Simulation summary

With DFT-PBE, we obtain for the (100) surface of Ti2Mo3 (C2/m) (6.3 Å film) (remark: doubtful: it includes the strain energy of another functional's geometry) a specific surface energy of 2.33 J m-2.